At the PBEsol level, Hf2Ti3NbN6 (space group P-6m2, #187) shows a bulk elastic modulus of 291 GPa.

At the MACE-MPA-0 (machine-learned potential) level, MoSi2C3 (space group P63mc, #186) shows a bulk elastic modulus of 180 GPa.